Calculated properties

[r²SCAN ΔSCF on r²SCAN+rVV10 geometries] pristine Mo(110), surface Mo atom (bonded to 10 Mo, and to Br and Ti of the adsorbate; 0.1 Å above the adsorbate-free surface's top heavy atom; one of 2 alike) beside intact adsorbed TiBr4, coverage 0.89 per nm² (remark: its lab check passed, but had no case like this; partly dissociated, with a bond stretched by over 18%; at best metastable, as a reacted form is lower): Mo 3d5/2 BE (vs. E_F, one-point calibration to experiment) = 227.80 eV, Mo 3d5/2 BE shift from the substrate signal = -0.09 eV, initial-state part of BE(Mo 3d5/2) − BE(substrate Mo 3d5/2) = 0.05 eV, Mo 3d5/2 core-level shift from the substrate line (final-state part only) = -0.14 eV